DFT results

[HSE06-D3//r2SCAN+rVV10] SiMe3(OMe) adsorbed on amorphous HfO2 with 6.7 OH per nm², undissociated, 0.84 molecules/nm² (remark: not checked against measurements; one small patch, and a learned potential made the glass): E_ads (negative for stable adsorption) = -1.40 eV
[RPBE-D3//r2SCAN+rVV10] Mo(NMe2)4 adsorbed on Si(100)-(2×1), with one Cl on each dimer atom, coverage 0.85 per nm², intact (remark: not checked against measurements; the gap nearly closes, so it's sensitive to the cell and method): E_ads (negative for stable adsorption) = -1.01 eV